DFT results

Formula	Space group	Functional	Result
HfCuGa	P63/mmc, No. 194	r2SCAN meta-GGA	quadrupole coupling size (Cu) 12.0 MHz; highest NQR line (Cu) 6.01 MHz; field gradient Vzz (Ga) 8.67 ×10²¹ V/m²; field gradient's asymmetry (Ga) 0.00; quadrupole coupling size (Ga) 35.9 MHz; highest NQR line (Ga) 17.9 MHz
ZrAuB	Cmcm, No. 63	r2SCAN meta-GGA	quadrupole coupling size (B) 0.570 MHz; highest NQR line (B) 0.290 MHz
SrPd3AgIn	P-6m2, No. 187	r2SCAN meta-GGA	quadrupole coupling size (Pd) 135 MHz; highest NQR line (Pd) 40.3 MHz; field gradient Vzz (Ag) -10.9 ×10²¹ V/m²; field gradient's asymmetry (Ag) 0.00; field gradient Vzz (In) -16.8 ×10²¹ V/m²; field gradient's asymmetry (In) 0.00
HfZr2Rh2CuAl3	Amm2, No. 38	r2SCAN meta-GGA	quadrupole coupling size (Zr) 24.7 MHz; highest NQR line (Zr) 7.39 MHz; field gradient Vzz (Rh) 16.8 ×10²¹ V/m²; field gradient's asymmetry (Rh) 0.03; field gradient Vzz (Cu) 3.92 ×10²¹ V/m²; field gradient's asymmetry (Cu) 0.06
HfMn6GaSn5	P-6m2, No. 187	r2SCAN meta-GGA	quadrupole coupling size (Mn) 32.8 MHz; highest NQR line (Mn) 9.32 MHz; field gradient Vzz (Ga) -7.35 ×10²¹ V/m²; field gradient's asymmetry (Ga) 0.55; quadrupole coupling size (Ga) 30.4 MHz; highest NQR line (Ga) 16.0 MHz
ScZr9In2	P4/mmm, No. 123	r2SCAN meta-GGA	quadrupole coupling size (In) 35.5 MHz; highest NQR line (In) 5.92 MHz
Mg3(OH)2F4	Pnnm, No. 58	r2SCAN meta-GGA	quadrupole coupling size (H) 0.304 MHz; highest NQR line (H) 0.229 MHz; field gradient Vzz (F) -3.75 ×10²¹ V/m²; field gradient's asymmetry (F) 0.57
NiPt5Zn2	Pbam, No. 55	r2SCAN meta-GGA	quadrupole coupling size (Zn) 3.13 MHz; highest NQR line (Zn) 0.883 MHz
Zr5Ge2Sb	I4/mcm, No. 140	r2SCAN meta-GGA	quadrupole coupling size (Sb) 81.7 MHz; highest NQR line (Sb) 24.5 MHz
NaGdAs2O7	C2, No. 5	r2SCAN meta-GGA	quadrupole coupling size (Gd) 187 MHz; highest NQR line (Gd) 94.7 MHz; field gradient Vzz (As) 13.3 ×10²¹ V/m²; field gradient's asymmetry (As) 0.09; quadrupole coupling size (As) 99.9 MHz; highest NQR line (As) 50.0 MHz
BaSr4Co2N4	P4/ncc, No. 130	r2SCAN meta-GGA	quadrupole coupling size (Sr) 52.9 MHz; highest NQR line (Sr) 8.62 MHz; field gradient Vzz (Co) -4.09 ×10²¹ V/m²; field gradient's asymmetry (Co) 0.71; quadrupole coupling size (Co) 41.5 MHz; highest NQR line (Co) 8.43 MHz
LiBi3O4I2	Amm2, No. 38	r2SCAN meta-GGA	quadrupole coupling size (O) 3.51 MHz; highest NQR line (O) 1.04 MHz